Computed values

Formula	Symmetry	Method	Largest spin moment on one atom [μB]
K$_{2}$H$_{4}$FeS$_{2}$O$_{10}$	P$\bar{1}$	PBEsol+U	3.666